Simulation summary

At the rev-vdW-DF2 level, a neutral S vacancy (site 1 of 4) in Cd5ZnS4Te2 (P3m1) (36-atom cell, from the pure elements) (remark: doubtful: it includes the strain energy of another functional's geometry) shows a formation energy of 2.69 eV.
According to DFT (PBEsol), the (010) surface of MgCoGa2 (P21/c) (10.7 Å film) has a work function of 4.56 eV.
According to HSE12, Ca3In4Ge2 (P31m) has a density of states within about 0.4 eV of the Fermi level of 0.295 states/eV per atom.
At the DD-RSH-CAM level, a neutral Te vacancy (site 3 of 4) in BeZnTe2 (Cm) (32-atom cell) shows a theoretical widest gap near the Fermi level of 2.518 eV and a theoretical gap between filled and empty levels of 2.518 eV.
At the DFT (r2SCAN) level, orthorhombic AuAg₄Al (Cmmm, no. 65) shows a density of states within about 0.2 eV of the Fermi level of 0.264 states/eV per atom.
At the DFT (LDA) level, hexagonal VMo₂TaS₈ (P6̄m2, no. 187) shows a density of states within about 0.4 eV of the Fermi level of 0.353 states/eV per atom, a spin polarisation near the Fermi level of -6.14 % and a largest spin moment on one atom of 0.572 μB.
At the PET-OMAD-S (machine-learned potential) level, a (101̄0)-oriented surface of trigonal Ir₂Rh (P3̄m1, no. 164) (9.3 Å thick layer) shows a surface energy of 2.95 J/m².
According to DFT (PBEsol), Pd6Ni2AgSn3 (C2/m) (remark: doubtful: the average over energy may be far from the value at the Fermi level itself, and can even change the other way) has a density of states within about 0.4 eV of the Fermi level of 0.357 states/eV per atom.